DFT results

Task: estimate the HSE result for Mg2Ru2Y [#139].
Answer: elastic stiffness c44 36.92 GPa and maximum local spin moment 1.206 μB

Q: What does r2SCAN+rVV10 give for N2ScY2 [#8]?
A: The mean density of states in a window of roughly ±0.4 eV centred on EF is 0.365 states/eV per atom and the ΔH_mix relative to Sc3N2 (P-3m1) and Y3N2 (P-3m1) is 57.38 meV atom⁻¹.

Task: estimate the vdW-DF3-opt2 result for NiSiY2 [#38].
Answer: cell volume per atom 20.9 Å3/atom

Q: What does PBEsol+SOC give for Co2Ni2SnY [#65]?
A: The mean density of states in a window of roughly ±0.4 eV centred on EF is 1.334 states/eV per atom, the maximum local spin moment is 1.013 μB and the largest single-atom μ_orb (magnitude) is 0.077 μB.

Q: What does r2SCAN+D3(BJ)+SOC give for CMoN2Nb2 [#139]?
A: The mean density of states in a window of roughly ±0.2 eV centred on EF is 0.507 states/eV per atom.

Task: estimate the WC result for CGe4Sn [#119] (at 3 GPa).
Answer: cell volume per atom 19.8 Å3/atom

Task: estimate the BEEF-vdW result for Ba2CoGa [R3m].
Answer: mean density of states in a window of roughly ±0.2 eV centred on EF 1.249 states/eV per atom

Task: estimate the r²SCAN result for In2ScZn [#123].
Answer: unit-cell edge length a 4.348 angstrom, cell length c 4.285 angstrom, crystal density 6.970 g/cm3 and mean nearest-neighbour distance 3.052 angstrom

Q: What does vdW-DF-cx give for HgGa4As4Te [R3m] (remark: doubtful: it includes the strain energy of another functional's geometry)?
A: The ΔHf is -0.20 eV atom⁻¹.

Q: What does LDA give for NbCuZn [Cmcm]?
A: The cell volume per atom is 13.9 Å3/atom.

Task: estimate the GGA-PBEsol result for P2Ru2Sc [#139].
Answer: lowest optical phonon frequency at Γ (imaginary shown as negative) 117.8 cm-1

Q: What does GGA-PBEsol give for Bi4O4S3 [#38]?
A: The electron effective mass m* is 0.42 m_0.